Computed values

| Formula | Method | Remark | Energy of Cl in the substitutional position above its ground-state configuration there [eV] | E(Cl_Cu + V_Cu pair) − E(most stable Cl state there) [eV] | Excess energy of interstitial or interstitialcy Cl over the most favorable Cl state there [eV] |
|---|---|---|---|---|---|
| Cl diffusion along the Σ7 (111) twist grain boundary in fcc Cu | RPBE | the same calculation in r2SCAN missed its lab check | 0.00 | 0.05 | 1.51 |